Relaxed structures from a DFT study of Er on Al's site in Al7BN8 (Cm)

They can include metastable forms and reference structures, such as a clean host or a free molecule. Learned potentials proposed many of the starting structures, and made any amorphous part.

A periodic cell (Al41B6ErN48), relaxed in DD-RSH-CAM with forces of up to 0.17 eV/Å left:
96
Lattice="9.7657 0 0.0055 4.8829 -9.1373 0.0027 -0.0177 0 -10.5579" pbc="T T T"
N 12.847 -6.083 -10.549
N 8.021 -3.003 -10.523
Al 9.901 -3.034 -10.536
Al 7.399 -4.564 -9.76
Al 2.526 -4.589 -9.654
N 10.454 -4.561 -9.679
Al 2.487 -1.536 -9.664
N 5.295 -7.628 -9.627
N 10.282 -7.568 -9.62
Al 12.234 -7.564 -9.634
Er 7.49 -7.532 -9.575
N 5.502 -4.543 -9.646
N 5.499 -1.556 -9.61
Al 7.355 -1.554 -9.623
N 10.357 -1.48 -9.623
N 8.099 -5.125 -8.184
Al 9.853 -4.682 -7.937
Al 5.019 -4.586 -7.855
Al 4.911 -1.487 -7.859
Al 4.9 -7.609 -7.83
Al 9.861 -7.627 -7.768
N 12.767 -7.478 -7.771
N 3.083 -4.705 -7.796
Al 9.854 -1.551 -7.836
N 3.015 -1.449 -7.79
N 7.891 -1.628 -7.727
N 7.997 -7.907 -7.47
N 5.558 -6.109 -6.982
N 10.653 -6.105 -6.982
B 12.232 -6.098 -6.964
Al 2.47 -3.093 -6.996
N 10.376 -3.116 -7.036
N 5.739 -2.98 -6.975
N 0.807 -0.017 -6.989
N 5.557 -0.028 -6.96
Al 12.256 -9.078 -6.929
Al 7.407 -6.22 -6.938
B 2.484 -0.034 -6.893
B 7.197 -2.619 -6.775
N 12.763 -6.091 -5.378
N 7.83 -2.958 -5.432
Al 4.885 -6.091 -5.27
Al 9.895 -6.08 -5.252
N 3.107 -3.057 -5.271
Al 9.756 -3.045 -5.31
N 2.962 -0.067 -5.301
Al 4.857 -0.005 -5.253
Al 5.012 -9.136 -5.237
N 12.899 -9.114 -5.22
N 8.017 -6.059 -5.226
Al 4.966 -3.029 -5.228
N 5.503 -7.586 -4.353
Al 7.383 -7.583 -4.357
N 10.377 -7.635 -4.362
N 5.48 -4.574 -4.372
Al 7.347 -4.559 -4.411
Al 2.491 -4.54 -4.371
N 10.377 -4.524 -4.378
N 10.347 -1.564 -4.355
Al 12.258 -7.627 -4.342
Al 2.463 -1.598 -4.344
N 5.494 -1.497 -4.334
Al 7.366 -1.43 -4.303
Al 4.972 -7.615 -2.574
Al 9.837 -7.593 -2.587
N 7.92 -4.603 -2.628
Al 9.832 -4.556 -2.607
Al 4.963 -4.541 -2.584
Al 4.941 -1.532 -2.563
Al 9.843 -1.506 -2.568
N 12.816 -7.738 -2.506
N 7.925 -7.49 -2.544
N 3.047 -4.433 -2.534
N 3.027 -1.691 -2.539
N 7.928 -1.365 -2.495
N 10.604 -9.126 -1.75
N 5.705 -6.069 -1.752
N 10.45 -6.075 -1.773
B 7.375 -6.023 -1.795
N 5.548 -9.131 -1.705
B 12.217 -9.125 -1.716
Al 12.274 -6.078 -1.722
B 2.466 -3.049 -1.729
N 5.556 -3.033 -1.71
Al 7.396 -3.022 -1.702
N 10.596 -3.039 -1.737
Al 2.509 -0.03 -1.737
N 7.956 -5.886 -0.405
N 12.701 -9.135 -0.104
Al 9.813 -6.01 -0.057
N 3.007 -3.068 -0.139
N 3.224 -0.165 -0.076
Al 14.601 -9.135 0.005
Al 4.96 -6.074 0.002
Al 4.894 -3.039 0.001
Al 5.063 -0.028 0.001

A periodic cell (Al41B6ErN48, charge -1, net moment 1 μB), relaxed in DD-RSH-CAM with forces of up to 0.23 eV/Å left:
96
Lattice="9.7657 0 0.0055 4.8829 -9.1373 0.0027 -0.0177 0 -10.5579" pbc="T T T"
Al 4.887 -3.059 -10.55
Al 4.941 -6.073 -10.547
N 12.835 -6.084 -10.542
N 8.024 -3.02 -10.526
Al 9.895 -3.035 -10.53
Al 2.52 -1.559 -9.67
N 5.261 -7.638 -9.628
Er 7.464 -7.598 -9.582
N 10.316 -7.604 -9.632
Al 12.251 -7.584 -9.634
Al 2.482 -4.606 -9.634
N 5.506 -4.559 -9.636
N 10.384 -4.565 -9.623
Al 7.418 -4.541 -9.627
N 5.524 -1.578 -9.618
Al 7.385 -1.559 -9.622
N 10.397 -1.483 -9.639
Al 4.984 -4.579 -7.855
Al 9.798 -4.57 -7.858
Al 4.957 -1.513 -7.851
Al 4.896 -7.598 -7.823
Al 9.848 -7.611 -7.79
N 12.757 -7.472 -7.761
N 3.054 -4.713 -7.797
N 7.946 -1.602 -7.793
Al 9.865 -1.527 -7.848
N 3.05 -1.438 -7.809
N 7.895 -4.31 -7.732
N 7.989 -7.854 -7.465
N 5.707 -9.134 -6.986
Al 12.266 -9.134 -6.956
N 5.568 -6.097 -7
Al 7.436 -6.075 -6.999
N 10.609 -6.071 -6.985
B 12.218 -6.088 -6.982
Al 2.505 -3.067 -6.994
N 10.432 -3.053 -6.996
N 5.706 -3.03 -7.003
B 7.348 -3.014 -6.982
N 5.559 -0.017 -6.972
B 7.363 -9.127 -6.877
N 12.766 -6.095 -5.39
N 7.867 -3.008 -5.392
Al 4.901 -6.09 -5.283
N 3.134 -3.064 -5.267
Al 5.008 -3.036 -5.262
Al 9.762 -3.047 -5.285
N 2.975 -0.062 -5.307
Al 4.874 -0.008 -5.265
N 12.907 -9.13 -5.234
N 8.02 -6.062 -5.24
Al 9.892 -6.084 -5.244
Al 0.134 -0.004 -5.242
N 5.51 -7.587 -4.359
Al 7.393 -7.579 -4.373
N 10.388 -7.637 -4.359
Al 12.269 -7.641 -4.358
N 5.494 -4.582 -4.369
Al 7.373 -4.566 -4.4
Al 2.505 -4.546 -4.375
N 10.395 -4.538 -4.359
Al 2.483 -1.605 -4.353
Al 7.383 -1.48 -4.353
N 10.371 -1.559 -4.345
N 5.504 -1.502 -4.347
Al 4.984 -7.618 -2.58
Al 9.843 -7.602 -2.581
N 7.922 -4.635 -2.599
Al 9.839 -4.575 -2.59
Al 4.964 -4.548 -2.589
Al 4.958 -1.545 -2.577
Al 9.849 -1.515 -2.569
N 12.828 -7.74 -2.517
N 7.933 -7.504 -2.545
N 3.049 -4.45 -2.532
N 3.039 -1.712 -2.546
N 7.935 -1.384 -2.511
B 7.365 -5.993 -1.766
Al 2.527 -0.047 -1.754
N 5.737 -0.003 -1.767
N 5.563 -9.136 -1.709
N 5.703 -6.071 -1.745
N 10.441 -6.088 -1.735
Al 12.268 -6.093 -1.716
B 2.473 -3.07 -1.731
N 10.601 -3.052 -1.73
N 5.559 -3.045 -1.711
Al 7.4 -3.038 -1.694
B 7.347 -0.009 -1.734
N 7.929 -5.886 -0.349
N 3.004 -3.104 -0.136
N 3.264 -0.21 -0.108
N 7.831 -0.01 -0.134
Al 9.779 -6.04 -0.008
Al 5.094 -0.054 -0.006
Al 9.721 -0.013 -0.006

A periodic cell (Al41B6ErN48, charge -2), relaxed in DD-RSH-CAM with forces of up to 0.18 eV/Å left:
96
Lattice="9.7657 0 0.0055 4.8829 -9.1373 0.0027 -0.0177 0 -10.5579" pbc="T T T"
Al 4.923 -6.1 -10.544
N 8.023 -3.066 -10.54
N 5.506 -4.588 -9.659
N 10.384 -4.573 -9.661
Al 2.518 -1.589 -9.687
N 10.392 -1.496 -9.661
N 5.253 -7.66 -9.636
N 10.304 -7.626 -9.65
Al 12.229 -7.599 -9.647
Al 2.476 -4.618 -9.649
Al 7.442 -4.637 -9.599
N 5.524 -1.588 -9.642
Al 7.384 -1.585 -9.642
Er 7.448 -7.633 -9.521
Al 4.996 -4.567 -7.871
Al 9.73 -4.607 -7.905
N 3.048 -1.515 -7.862
Al 4.933 -1.507 -7.877
Al 9.857 -1.538 -7.868
Al 4.884 -7.594 -7.831
Al 9.8 -7.57 -7.81
N 12.753 -7.468 -7.779
N 3.058 -4.733 -7.814
N 7.941 -1.542 -7.831
N 7.855 -4.193 -7.717
N 7.959 -7.901 -7.425
Al 7.477 -6.028 -7.105
Al 12.24 -9.114 -6.978
N 5.582 -6.094 -7.03
N 10.624 -6.071 -6.997
B 12.221 -6.088 -7.006
Al 2.49 -3.096 -7.02
N 10.415 -3.075 -7.029
N 5.68 -3 -7.02
B 7.345 -2.951 -6.995
N 0.809 -0.003 -6.988
N 5.532 0.001 -6.997
B 7.315 -9.091 -6.829
N 7.852 -2.941 -5.467
N 12.785 -6.103 -5.41
Al 4.918 -6.087 -5.314
Al 9.889 -6.068 -5.269
N 8.015 -6.037 -5.279
N 3.133 -3.061 -5.287
Al 9.748 -3.061 -5.312
Al 5.003 -3.028 -5.282
N 2.949 -0.068 -5.294
Al 0.101 -0.013 -5.255
Al 4.855 -0.004 -5.288
N 12.879 -9.115 -5.247
Al 7.399 -4.491 -4.463
N 5.491 -7.594 -4.38
Al 7.367 -7.554 -4.415
N 10.348 -7.629 -4.365
Al 12.239 -7.627 -4.38
Al 2.537 -4.558 -4.4
N 5.507 -4.581 -4.393
N 10.452 -4.541 -4.408
Al 2.462 -1.621 -4.361
N 10.347 -1.567 -4.359
N 5.493 -1.494 -4.362
Al 7.375 -1.475 -4.356
N 8.077 -4.229 -2.823
Al 4.915 -7.672 -2.62
Al 9.819 -7.585 -2.58
Al 5.013 -4.571 -2.607
Al 9.851 -4.515 -2.646
N 3.047 -1.729 -2.562
Al 4.959 -1.553 -2.592
Al 9.812 -1.547 -2.585
N 12.784 -7.72 -2.539
N 7.869 -7.547 -2.547
N 3.082 -4.472 -2.547
N 7.902 -1.298 -2.502
N 10.588 -9.129 -1.778
B 12.212 -9.135 -1.754
N 5.684 -6.172 -1.763
N 10.401 -6.06 -1.751
Al 2.495 -0.113 -1.752
B 7.214 -6.431 -1.651
Al 12.236 -6.081 -1.727
B 2.49 -3.078 -1.734
N 5.564 -3.055 -1.726
Al 7.412 -2.986 -1.724
N 10.648 -3.041 -1.739
N 0.652 -0.025 -1.734
N 7.868 -5.983 -0.461
N 3.023 -3.122 -0.157
N 3.246 -0.219 -0.118
N 7.819 -0.015 -0.149
Al 9.723 -6.06 -0.003
N 12.842 -6.101 0
Al 4.923 -3.08 -0.006
Al 9.91 -3.05 0.002
Al 5.077 -0.064 -0.019
Al 9.707 -0.03 -0.019

A periodic cell (Al41B6ErN48, charge +1, net moment 1 μB), relaxed in DD-RSH-CAM with forces of up to 0.26 eV/Å left:
96
Lattice="9.7657 0 0.0055 4.8829 -9.1373 0.0027 -0.0177 0 -10.5579" pbc="T T T"
N 8.018 -3.017 -10.521
Al 9.901 -3.033 -10.542
Al 7.387 -4.574 -9.773
Al 2.526 -4.588 -9.664
N 10.452 -4.565 -9.689
Al 2.472 -1.525 -9.674
N 5.347 -7.623 -9.621
N 10.275 -7.567 -9.617
Al 12.242 -7.568 -9.649
N 5.501 -4.543 -9.646
N 5.488 -1.553 -9.614
Al 7.348 -1.558 -9.63
N 10.349 -1.483 -9.628
Er 7.541 -7.476 -9.499
N 8.118 -5.221 -8.228
Al 9.857 -4.689 -7.949
Al 5.001 -4.584 -7.862
Al 4.91 -1.491 -7.864
Al 4.889 -7.614 -7.838
Al 9.97 -7.614 -7.779
N 12.759 -7.484 -7.776
N 3.078 -4.706 -7.798
Al 9.835 -1.57 -7.849
N 2.999 -1.442 -7.785
N 7.882 -1.64 -7.73
N 8.001 -7.943 -7.355
N 5.545 -6.111 -6.986
N 10.658 -6.093 -6.973
B 12.239 -6.087 -6.959
Al 2.455 -3.103 -6.997
N 10.361 -3.127 -7.041
N 5.734 -2.985 -6.978
N 0.799 -0.037 -7
N 5.558 -0.029 -6.963
Al 12.264 -9.093 -6.932
Al 7.37 -6.155 -6.905
B 2.431 -0.13 -6.908
B 7.188 -2.617 -6.77
N 12.758 -6.087 -5.383
N 7.825 -2.962 -5.433
Al 4.875 -6.09 -5.264
N 3.103 -3.048 -5.276
Al 9.753 -3.042 -5.31
N 2.971 -0.047 -5.347
N 12.896 -9.117 -5.224
N 8.026 -6.058 -5.229
Al 9.908 -6.071 -5.242
Al 4.964 -3.033 -5.228
Al 0.121 0.001 -5.239
Al 4.878 -0.007 -5.25
N 5.502 -7.587 -4.364
Al 7.375 -7.576 -4.356
N 10.378 -7.633 -4.366
N 5.482 -4.576 -4.374
Al 7.348 -4.555 -4.396
Al 2.49 -4.533 -4.367
N 10.376 -4.517 -4.375
N 10.356 -1.558 -4.361
Al 12.259 -7.628 -4.343
Al 2.464 -1.598 -4.339
N 5.492 -1.499 -4.337
Al 7.365 -1.432 -4.299
Al 4.968 -7.618 -2.58
Al 9.838 -7.593 -2.589
N 7.926 -7.49 -2.556
N 7.92 -4.616 -2.614
Al 9.836 -4.554 -2.605
Al 4.961 -4.538 -2.584
Al 4.943 -1.529 -2.564
Al 9.845 -1.501 -2.57
N 12.813 -7.74 -2.509
N 3.046 -4.428 -2.533
N 3.028 -1.67 -2.533
N 7.929 -1.368 -2.494
N 5.701 -6.071 -1.764
N 10.449 -6.075 -1.772
B 7.363 -6.04 -1.813
N 5.545 -9.127 -1.705
N 10.602 -9.124 -1.746
B 12.218 -9.125 -1.718
Al 12.275 -6.077 -1.724
B 2.462 -3.045 -1.732
N 5.555 -3.031 -1.711
Al 7.393 -3.023 -1.703
N 10.596 -3.034 -1.741
Al 2.503 -0.009 -1.724
N 7.93 -5.936 -0.406
N 12.707 -9.136 -0.103
Al 9.811 -6.012 -0.063
N 3.002 -3.056 -0.141
Al 14.614 -9.128 0.007
Al 4.976 -6.078 -0.004
N 12.877 -6.087 0.007
Al 4.89 -3.04 -0.003
N 3.202 -0.116 -0.045
Al 5.051 -0.025 0

A periodic cell (Al41B6ErN48, charge +4), relaxed in DD-RSH-CAM with forces of up to 0.13 eV/Å left:
96
Lattice="9.7657 0 0.0055 4.8829 -9.1373 0.0027 -0.0177 0 -10.5579" pbc="T T T"
N 12.752 -6.062 -10.543
Al 4.797 -6.014 -10.522
N 8.002 -3.097 -10.52
Al 9.886 -3.06 -10.522
Al 10.143 -6.125 -10.421
N 10.547 -7.701 -9.659
N 5.249 -7.627 -9.691
Al 12.403 -7.656 -9.648
Al 2.491 -4.554 -9.597
N 5.503 -4.58 -9.63
N 10.393 -4.546 -9.554
N 5.477 -1.592 -9.609
Al 7.353 -1.557 -9.635
Al 2.468 -1.491 -9.648
N 10.36 -1.509 -9.625
N 8.359 -6.057 -9.38
Al 7.329 -4.328 -9.378
N 8.377 -6.701 -8.305
Al 4.956 -7.619 -7.855
Al 10.137 -7.565 -7.906
Al 9.797 -1.551 -7.859
N 12.798 -7.482 -7.754
N 3.054 -4.71 -7.787
Al 4.934 -4.57 -7.828
Al 9.847 -4.488 -7.779
N 7.897 -1.588 -7.786
Al 4.945 -1.501 -7.835
N 2.992 -1.398 -7.75
N 7.909 -4.198 -7.634
N 10.379 -9.102 -6.995
N 5.564 -6.108 -7.013
B 12.251 -6.081 -6.966
N 10.622 -6.035 -6.985
Al 2.49 -3.111 -6.957
N 5.681 -3.022 -6.995
N 0.856 -0.046 -6.992
Al 12.245 -9.127 -6.949
Al 7.344 -5.813 -6.929
N 10.434 -3.001 -6.941
B 7.336 -2.948 -6.931
B 2.293 -0.45 -6.783
N 12.735 -6.108 -5.396
N 7.849 -2.993 -5.355
N 2.941 -0.094 -5.441
Al 4.857 -6.11 -5.286
N 8.006 -6.111 -5.28
N 3.123 -3.1 -5.256
Al 4.991 -3.054 -5.252
Al 4.869 -0.028 -5.282
Al 9.89 -6.102 -5.249
Al 9.744 -3.037 -5.24
Al 0.074 -0.027 -5.231
N 7.986 -0.007 -5.235
Al 7.327 -7.633 -4.489
N 10.327 -7.654 -4.352
Al 12.224 -7.659 -4.37
N 5.478 -7.611 -4.37
Al 2.464 -4.571 -4.373
N 5.487 -4.617 -4.367
Al 7.356 -4.563 -4.44
Al 2.466 -1.663 -4.359
N 5.473 -1.51 -4.36
N 10.347 -4.561 -4.34
Al 7.348 -1.481 -4.335
N 10.369 -1.549 -4.321
Al 4.911 -7.699 -2.614
Al 9.84 -7.635 -2.576
N 7.868 -4.768 -2.576
Al 9.83 -4.615 -2.574
Al 4.905 -4.54 -2.612
N 3.058 -1.802 -2.58
Al 4.976 -1.581 -2.592
Al 9.812 -1.551 -2.561
N 12.783 -7.768 -2.516
N 7.858 -7.453 -2.543
N 3.004 -4.497 -2.516
N 7.906 -1.431 -2.498
B 7.186 -6.063 -2.327
N 5.76 -6.127 -1.766
Al 2.509 -0.27 -1.81
N 5.7 -0.035 -1.763
N 10.349 -6.123 -1.665
Al 12.217 -6.13 -1.735
B 2.443 -3.133 -1.723
N 5.532 -3.09 -1.707
Al 7.353 -3.075 -1.68
N 10.568 -3.086 -1.721
B 7.324 -0.056 -1.727
N 0.702 -0.013 -1.697
N 7.854 -0.072 -0.168
Er 7.181 -7.384 -0.128
N 2.975 -3.071 -0.118
N 3.214 -0.13 -0.11
Al 4.868 -3.048 0.001
Al 5.086 -0.059 0.003
Al 9.7 -0.082 -0.01
